Q: What does VASP (PBE-D3) give for the AlPO4 cancrinite framework at a temperature of 293 K and a pressure of 1.8 bar (CF4 diluted to 10% in N2)?
A: The separation factor is 6.82.

Q: What does our DFT code (PBE-D4) give for CFI-framework SiO2 at 370 K and 1 bar (SF6 diluted to 10% in N2)?
A: The separation factor is 537.